- an O vacancy near the interface of amorphous HfO2 on amorphous InGa3Zn2O8, 3.0 Å into the amorphous HfO2 from interface 2, at a site bonded to 3 Hf: r2SCAN (remark: one site in one model; one charge is only metastable; not converged with the cell's size; a lower structure may be missing; the same calculation in HSE06 missed its lab check) E_t − E_v (+2/+1), a-InGa3Zn2O8 3.05 eV
- an O vacancy with added H near the interface of amorphous Al2O3 on amorphous InGa3Zn2O8, 1.2 Å into the amorphous Al2O3 from interface 1: HSE06 (remark: one site in one model; the passivant doesn't stay bonded at the defect; includes a wider rearrangement of the stack; its depth differs with its charge; this method missed its lab check) E_t − E_v (+3/+1), a-InGa3Zn2O8 2.84 eV